trigonal TaSi₂ (P3₁12), neutral V(Ta) center, supercell size: 27 atoms; PBE; density of states within about 0.4 eV of the Fermi level: 0.298 states/eV per atom